First-principles data

ordered Si1.5Ge1.5N4 (R3), uniaxial strain ε = +3% along [0001] | PBE+D3(BJ) (remark: doubtful) | hole effective mass (harmonic mean over directions): 1.326 m_e
ordered Ga0.5Al1.5O3 (R-3) | GGA-PBE | elastic constant C33: 313.3 GPa | elastic constant C44: 79.32 GPa | Poisson's ratio (Voigt–Reuss–Hill average): 0.245 | longitudinal sound speed in the polycrystalline material: 8.787 km/s | polycrystalline shear wave velocity: 5.105 km/s | Debye temperature from elastic constants: 793.7 K
delta-molybdenum mononitride (P63mc), (0001) in-plane biaxial strain of +2.4% | GGA-PBE | lattice strain Δd/d_0 of the (0001) planes: -1.410 %
CrRh3 (Pm-3m) | MACE-MPA-0 (machine-learned potential) (remark: without LO-TO splitting) | highest optical phonon frequency at Γ: 204 cm⁻¹
hexagonal GST147, (0001) in-plane biaxial strain of +2% | HSE06@PBE (remark: doubtful: the step to a band edge, which was taken from another method's bands, may not hold here) | calculated E_g (direct): 0.178 eV
Na2CuSi2O6 (P21/c) | GGA-PBE (remark: doubtful) | electron effective mass: 7.18 m_e
Bi2Te2Se (R-3m), -1% biaxial strain in the (0001) plane | PBE+D3(BJ) | E_strained − E_unstrained: 1.422 meV/atom | avg. in-plane stress (+ = tension): -0.720 GPa
IrAg (P-6m2) | GGA-PBEsol | density of states N(E) averaged over approximately E_F ± 0.2 eV: 1.247 states/eV per atom
Zr2CN (R-3m) | RPBE | density of states N(E) averaged over approximately E_F ± 0.2 eV: 0.264 states/eV per atom | average v_F: 8.008 10⁵ m/s
BePbSSe (P3m1) | TPSS | electron effective mass: 0.44 m_e
L12 Pt3Ga (Pm-3m), uniaxial strain ε = +1.5% along [001] | GGA-PBE | ρ_calc: 17.71 g/cm³ | average nearest-neighbor distance: 2.771 Å | shortest Ga nearest-neighbour distance: 2.771 Å | largest Ga–ligand distance in the first coordination shell: 2.799 Å | average transverse strain: -0.496 %
Fe3Co2Ni (P4/mmm) | GGA-PBE | magnetic moment: 2.09 μB/atom